* monoclinic Ga2Al2SiO8 (space group C2/m), (001) slab, slab thickness = 14.9 Å: MACE-MPA-0+D3(BJ) (machine-learned potential) E_surf 1.71 J m-2
* hcp Co, (0001) slab, slab thickness = 13.9 Å: GGA-PBEsol E_surf 2.53 J m-2 [observed: Co (β (HCP), P63/mmc): mean surface energy = 2.1 J/m²]
* L10 NiZn (space group P4/mmm), (110) surface, 11.5 Å film: LDA E_surf 2.13 J m-2
* monoclinic Cu3Al2 (space group C2/m), (001) slab, slab thickness = 15.5 Å: LDA (remark: doubtful: it includes the strain energy of another functional's geometry) E_surf 1.59 J m-2
* monoclinic Au3CuSn4 (space group C2/m), (100) slab, slab thickness = 10.8 Å: GGA-PBEsol E_surf 1.02 J m-2
* rhombohedral GaSbP6 (space group R3m), (11-20) slab, slab thickness = 10.9 Å: PET-OMAD-S (machine-learned potential) E_surf 0.41 J m-2
* trigonal Ti3Pt3Ge2Si (space group P3m1), (11-20) slab, slab thickness = 8.4 Å: PET-OMat-S (machine-learned potential) E_surf 1.87 J m-2
* trigonal NbVN2 (space group P3m1), (11-20) slab, slab thickness = 7.8 Å: GGA-PBE E_surf 1.35 J m-2
* rhombohedral AlTaCSi (space group R3m), (11-20) slab, slab thickness = 7.6 Å: r²SCAN E_surf 1.82 J m-2
* tetragonal WO3 (space group P4/ncc), (100) slab, slab thickness = 10.7 Å: GGA-PBE E_surf 0.77 J m-2
* monoclinic Al2Cu (space group P2/m), (001) slab, slab thickness = 6.5 Å: LDA (remark: doubtful: it includes the strain energy of another functional's geometry) E_surf 1.18 J m-2
* orthorhombic InGa2P3 (space group Imm2), (010) slab, slab thickness = 5.9 Å: WC (remark: doubtful: it includes the strain energy of another functional's geometry) E_surf 0.85 J m-2